Simulation summary

## hexagonal La2O3 (space group P-3m1), Al on La's site next to Y on La's site, charge -1, spin 1/2, about Cs symmetry, nucleus: La with 7 O at 2.41 to 2.94 Å, 3.64 Å from the atom with the most spin, mean of 2 alike
DFT-HSE06 results
remark: the isotropic part lacks core polarization
principal ¹³⁹La hyperfine coupling of smallest magnitude: 7.32 MHz
principal ¹³⁹La hyperfine coupling of second-largest magnitude: 7.65 MHz
principal ¹³⁹La hyperfine coupling of largest magnitude: 31.7 MHz